First-principles data

formula & case & functional & remark & stable charge across the gap of amorphous InGaZnO4 [e] \\
\hline
H interstitial near the amorphous HfO$_{2}$/amorphous InGaZnO$_{4}$ interface & 1.0 Å from interface 2 in a-InGaZnO$_{4}$, bonded to 1 O for q = +1 and to 1 Hf + 2 Zn for q = -1 & HISS & one site in one model; shallow levels aren't counted & 1 \\
near-interface oxygen vacancy in a-Al$_{2}$O$_{3}$/a-InGaZnO$_{4}$ & 2.0 Å from interface 2 in a-Al$_{2}$O$_{3}$, coordinated by 2 Al & HSE06 & one site in one model; shallow levels aren't counted; a lower structure may be missing & 2 \\
C on O's site with added F near the interface of amorphous SiO$_{2}$ on amorphous InGaZnO$_{4}$ (model 2) & d$_{int}$ = 6.6 Å (in a-InGaZnO$_{4}$, from interface #1) & r2SCAN & one site in one model; shallow levels aren't counted; includes a wider rearrangement of the stack & 3 \\